scandium indium oxide Sc3InO2 [Pmmn], (0 1 2) face / DFT-r2SCAN / work function 3.70 eV